DFT (r2SCAN) predicts that interstitial N at the metastable form of the coincidence interface of NiAl(110) with N-terminated wurtzite AlN(000-1) (most stable interstitial site that displaces no host atom, one solute atom per 0.93 nm², matched at 8:11 surface cells, rotated by 12.4°, AlN strained by 3.7% and -2.7%) (remark: not checked against measurements; an idealized interface, with no sites tried inside the AlN; the clean interface may be only metastable; may depend strongly on the coverage) has a segregation energy from an interstitial site in bulk NiAl (negative if bound) of -1.72 eV. r2SCAN+rVV10 gives interstitial F at the coincidence interface of NiAl(110) with two sheets of graphene (one solute atom per 1.04 nm², matched at 9:20 surface cells, rotated by 30°, graphene strained by 0.8% and -1.2%) (remark: not checked against measurements; an idealized interface, with no sites tried inside the graphene) a segregation energy from an interstitial site in bulk NiAl (negative if bound) (most stable site) of -3.58 eV.